First-principles data

With a mean-field microkinetic model on rev-vdW-DF2 (worse than guessing on published processes), we obtain for thermal ALD of Ru on Ru(0001) from Ru(dmbd)(CO)3, then NH3 (doses: 10 Pa for 2 s then 100 Pa for 10 s, with 5 s purges, dmbd: 2,3-dimethylbutadiene) (remark: this model missed its lab check; the model has no sink for the precursor's carbon, so any that stays limits growth; no growth of Ru, with solid C favoured; that may be false, as this functional puts deposition too far uphill) a net growth per cycle (GPC) of Ru at 200 °C of 0.00 atoms/nm² and a net growth per cycle (GPC) of Ru at 300 °C of 0.00 atoms/nm².